DFT results

Crystal; System; Functional; Remark; O 1s binding energy shift in the initial-state approximation, relative to the O mean in the pristine film [eV]; Initial-state oxygen 1s core-electron binding energy minus that of the same atom without the defect [eV]
amorphous InGaZnO4; "O atom (bonded to 3 In and 1 Zn; 3.53 Å from the defect) at an O vacancy (charge 0; the missing O was bonded to 1 In and 2 Ga; nearest metals Ga at 1.6 Å, Ga at 1.8 Å, In at 2.3 Å, Zn at 2.9 Å and Zn at 3.0 Å)"; r2SCAN; "not checked against measurements; a learned potential made the glass; with the core hole its sign may differ"; -0.29; -0.01